DFT results

## Li₃Ag in Fm-3m, neutral Li-on-Ag antisite (Li_Ag), Li-rich limit, 32-atom supercell
LAK results
remark: doubtful: it includes the strain energy of another functional's geometry
defect formation energy: 0.3 eV

## Sb6Se2Te7 in C2/m, neutral Sb interstitial, 30-atom cell, from the pure elements
PET-OMat-S+D3(BJ) (machine-learned potential) results
defect formation energy: 1.5 eV

## ilmenite-type lithium tantalate in R-3, neutral Li self-interstitial (Liᵢ), supercell size: 40 atoms, reference: pure elements
DFT-PBE results
defect formation energy: 0.1 eV

## GeSi2 in Cm, neutral Si vacancy (site 8 of 8), 36-atom cell, Ge-rich
DFT-r2SCAN results
remark: doubtful: it includes the strain energy of another functional's geometry
defect formation energy: 3.2 eV

## SbTe₂ in P-3m1, neutral Te-on-Sb antisite (Te_Sb), Te-rich limit, 27-atom supercell
WC results
remark: doubtful: it includes the strain energy of another functional's geometry
defect formation energy: 0.0 eV

## ordered Mg₀.₈Zn₀.₂O in C2/m, neutral vacancy on the O sublattice (V_O) (next to 6 Mg), supercell size: 30 atoms, reference: pure elements
vdW-DF results
remark: doubtful: it includes the strain energy of another functional's geometry
defect formation energy: 7.3 eV

## PdPt₅GeSi₅ in P4mm, neutral vacancy on the Pt sublattice (V_Pt) (site 5 of 5), supercell size: 48 atoms, reference: pure elements
r2SCAN+D3(BJ)-ATM results
remark: doubtful: it includes the strain energy of another functional's geometry
defect formation energy: 2.4 eV

## Nb₂Ti₂CN₃ in Cmmm, neutral vacancy on the Ti sublattice (V_Ti), supercell size: 32 atoms, reference: pure elements
DFT-PBEsol results
defect formation energy: 3.6 eV

## TaIrCo₂ in P4/mmm, neutral vacancy on the Ir sublattice (V_Ir), supercell size: 32 atoms, reference: pure elements
DFT-r2SCAN results
remark: doubtful: it includes the strain energy of another functional's geometry
defect formation energy: 3.1 eV

## ordered SnSe₀.₅Te₀.₅ in R-3m, neutral vacancy on the Sn sublattice (V_Sn), supercell size: 28 atoms, reference: pure elements
DFT-PBE results
remark: doubtful: it includes the strain energy of another functional's geometry
defect formation energy: 0.1 eV

## SrIn₂P₂ in P6₃/mmc, neutral In-on-Sr antisite (In_Sr), supercell size: 30 atoms, reference: pure elements
DFT-PBE results
defect formation energy: 2.9 eV

## Ga4PAs3 in Pmm2, neutral Ga interstitial, 32-atom cell, from the pure elements
DFT-r2SCAN results
remark: doubtful: it includes the strain energy of another functional's geometry
defect formation energy: 3.7 eV

## 2H-WTe2 in P63/mmc, neutral Li interstitial, 24-atom cell, from the pure elements
rev-vdW-DF2 results
defect formation energy: 0.1 eV

## indium(III) arsenide (InAs) in P3m1, neutral vacancy on the As sublattice (V_As), +2% biaxial (0001) strain, 36-atom supercell, In-rich conditions
MACE-MPA-0 (machine-learned potential) results
defect formation energy: 1.5 eV

## TiSnS₃Se in P3m1, neutral vacancy on the S sublattice (V_S) (site 1 of 3), +1.6% biaxial (0001) strain, 24-atom supercell, elemental reference states
PBE+D3(BJ) results
remark: doubtful: the cells may differ in a second way, such as a distortion that only some of them made, so their differences needn't come from the stated change
defect formation energy: 1.8 eV

## rock-salt lead(II) selenide in Fm-3m, neutral Pb-on-Se antisite (Pb_Se), Pb-rich limit, 32-atom supercell
PET-OMat-S (machine-learned potential) results
defect formation energy: 1.5 eV